Simulation summary

Compound & System & Theory & Remark & Solute segregation energy, referenced to a substitutional site in bulk NiSi (negative values favour segregation) [eV] \\
\hline
Mn on the Ni site at the (110) twin boundary in MnP-type NiSi & X_Ni substitutional at the GB, distance to GB plane 2.7 Å, one X atom per 0.68 nm² & DFT (r2SCAN) & not checked against measurements & -0.01 \\